Calculated properties

Compound; Case; Method; Remark; Shift in bulk-based ionization potential from the bare-slab value (averaged over both surfaces) [eV]
free-standing ZrO2 slab (parent phase: monoclinic P21/c, orientation: (-101), cation layers: 8); 4 H2O adsorbed on each surface per 35 Å² cell; one-shot HSE06 on r2SCAN+rVV10 orbitals and geometries; "not checked against measurements; some molecules are loosely bound and turn easily; sensitive to the arrangement of H"; 0.33